First-principles data

BaMgZn2Ga2 (No. 164), (11-20)-oriented surface, 8.8 Å thick layer by SevenNet-0 (machine-learned potential) => surface energy 0.53 J/m²
CoTeO3 (No. 62), (001)-oriented surface, 5.3 Å thick layer by HISS (remark: not the ground state; doubtful: it includes the strain energy of another functional's geometry) => surface energy 0.35 J/m²
Ag2Al7 (No. 162), (11-20)-oriented surface, 7.6 Å thick layer by EAM (force field) => surface energy 1.06 J/m²
TaRh2Al (No. 139), (100)-oriented surface, 8.1 Å thick layer by DFT-PBEsol => surface energy 2.53 J/m²
Ti4GaC2S (P-6m2), (11-20) surface, 4.7 Å film by DFT-HSE06 (remark: doubtful: it includes the strain energy of another functional's geometry) => surface energy 2.48 J/m²
Ca2Pd3Sb2 (C2/m), (100) surface, 5.0 Å film by PET-MAD-S 1.6 (machine-learned potential) => surface energy 0.76 J/m²
NbPdSi (No. 62), (110)-oriented surface, 6.5 Å thick layer by DFT-r2SCAN => surface energy 2.31 J/m²
BaCuAs (No. 109), (110)-oriented surface, 4.7 Å thick layer by DFT-HSE06 => surface energy 0.57 J/m²
BaTeSe2 (C2/c), (001) surface, 7.2 Å film by DFT-HSE06 (remark: doubtful: it includes the strain energy of another functional's geometry) => surface energy 0.14 J/m²
TaNiGe (No. 62), (010)-oriented surface, 3.7 Å thick layer by PET-OMat-S (machine-learned potential) => surface energy 1.86 J/m²
CaYPd4Al2 (P-6m2), (11-20) surface, 8.6 Å film by DFT-r2SCAN => surface energy 1.30 J/m²
ordered Cd0.75Zn0.25S0.5Te0.5 (No. 156), (11-20)-oriented surface, 4.3 Å thick layer by PBEsol+D3(BJ) (remark: doubtful: it includes the strain energy of another functional's geometry) => surface energy 0.51 J/m²